{"formula": "InSn2I4Cl", "sg": "Fmm2, no. 42", "xc": "an optimally tuned hybrid (PBE-based, with a spin-orbit correction)", "calculated difference between the minimum direct gap and the fundamental gap with the optimally tuned hybrid functional [eV]": 0.23}
{"formula": "LuI3", "sg": "R-3", "xc": "an optimally tuned hybrid (PBE-based, with a spin-orbit correction)", "calculated difference between the minimum direct gap and the fundamental gap with the optimally tuned hybrid functional [eV]": 0.38}